CoCu6 (space group R-3m)
functional: PBEsol
stiffness matrix element C13: 105.5 GPa
stiffness matrix element C33: 310.5 GPa
stiffness matrix element C44: 56.36 GPa
largest local spin magnetic moment μ_spin: 1.542 Bohr magnetons
Poisson's ratio (Voigt–Reuss–Hill average): 0.331
polycrystalline longitudinal sound velocity: 5.342 km s⁻¹

Ru3Pt2Ag (space group Cm), (010) slab, 8.1 Å slab
functional: PBEsol
electron work function: 4.74 eV

Y3Ni8Ag (space group Cm), neutral Y-on-Ni antisite (site 2 of 4), 36-atom cell, from the pure elements
functional: PBEsol
remark: doubtful: it relaxed to a cell whose proportions differ from the given one's by over 8%
formation energy: 2.54 eV

AgBC4N4 (space group P-43m), Al_C, substitution level 1/16
functional: PBEsol
energy of substitution: 3.18 eV

Mg2Al2S3Te2 (space group P-3m1), 2D sheet, 1 layer thick
functional: r2SCAN+D3(BJ)
calculated minimum direct band gap: 3.461 eV

FePt2 (space group I4/mmm), (001) slab, 5.7 Å slab
functional: HSE06
electronic density of states near the Fermi level (within about 0.2 eV): 0.397 states/eV per atom
electron spin polarization in an energy window around E_F: -27.37 %
largest local spin magnetic moment μ_spin: 3.587 Bohr magnetons

BaNbNiAs2 (space group I-4m2)
functional: HSE06
electronic density of states near the Fermi level (within about 0.4 eV): 0.517 states/eV per atom

Zr3CN (space group Imm2)
functional: HSE12s
volume: 15.0 Å³/atom

ZrSeTe (space group C2/m), 2D sheet, 1 layer thick
functional: r2SCAN+D3(BJ)
cleaving energy: 0.34 J/m2

Nb2V2C3 (space group C2/m), (001) slab, 10.0 Å slab
functional: SOGGA
electronic density of states near the Fermi level (within about 0.2 eV): 0.547 states/eV per atom

MnCoSe2 (space group P-4m2)
functional: PBEsol+DMFT
maximum dynamically screened moment of a d shell in the paramagnetic state: 2.835 Bohr magnetons
largest instantaneous d-shell magnetic moment: 3.263 Bohr magnetons

YSc3Sb4 (space group Cmmm), Ca substituting for Sc (site 1 of 2), 1 in 12
functional: r²SCAN
energy of substitution: 0.50 eV

Co8Al (space group I4/mmm), (001) slab, 7.0 Å slab
functional: r²SCAN
electron work function: 4.37 eV

NaCdP (space group F-43m)
functional: PBEsol
volume: 21.1 Å³/atom

LaCuIn (space group P-62m), (10-10) slab, 19.3 Å slab
functional: HSE06
calculated E_gap: 0.00 eV

CaMgYZn (space group P4mm), (110) slab, 12.6 Å slab
functional: PBEsol
electronic density of states near the Fermi level (within about 0.2 eV): 0.992 states/eV per atom